Calculated properties

crystal, symmetry, case, functional, remark, result, lab value
zinc-blende BP, "F4̄3m, #216", -1% uniaxial deformation along [110], PBE, -, "energy relative to the unstrained cell 1.424 meV/atom; uniaxial stress, positive in tension -3.858 GPa", -
KCrAs, P4/nmm, -, PBE, -, computed band gap 0.00 eV, -
Ni₄Pt₃, "C2/m, #12", magnetic ordering: ferromagnetic, PBE, -, magnetic moment 0.55 μB/atom, -
ZnAgCa, "C2/m, #12", under biaxial strain of +0.75% in the (001) plane, WC, -, computed band gap 0.00 eV, -
Co₅Tb₃Si, "Imma, #74", -, PBE, -, volume 16.3 Å³/atom, -
GaAl₅Ag₆O₁₂, "P3̄1m, #162", -, r²SCAN, doubtful, hole mass (harmonic mean over directions) 5.927 m_e, -
MoW, "Cmme, #67", under biaxial strain of +1.5% in the (001) plane, PBE, -, volume 16.3 Å³/atom, -
Sc₂YLaO₆, "P6̄m2, #187", +3% uniaxial deformation along [11̄00], PBE, -, lattice constant a 3.750 Å; lattice constant c 24.56 Å; density 4.688 g/cm³; mean distance to the nearest neighbour 2.126 Å; shortest distance from Y to its first shell of neighbours 2.324 Å; longest distance from Y to its first shell of neighbours 2.379 Å, -
rhombohedral BiFeO3, R3c, +2% biaxial strain in the (0001) plane, PBE, -, lattice constant a 5.733 Å; lattice constant c 13.84 Å; density 7.914 g/cm³; mean distance to the nearest neighbour 2.033 Å; shortest distance from Bi to its first shell of neighbours 2.296 Å; longest distance from Bi to its first shell of neighbours 2.547 Å, "unstrained BiFeO3 (R3c): density 8.38 g/cm³ (bulk); unstrained BiFeO3 (rhombohedrally distorted perovskite R3c): a = 5.58, c = 13.9 Å"
TiSiSb₂O, "Cm, #8", -, PBE, -, density of states within about 0.4 eV of the Fermi level 0.410 states/eV per atom, -
Cr₃P, "I4̄, #82", under biaxial strain of +0.5% in the (001) plane, PBE, doubtful, "energy relative to the unstrained cell 0.804 meV/atom; mean in-plane stress, positive in tension 2.111 GPa", -
Cd₇S₄Se₃, "R3m, #160", -, PET-OMAD-S+D3(BJ) (machine-learned potential), -, volume 25.4 Å³/atom, -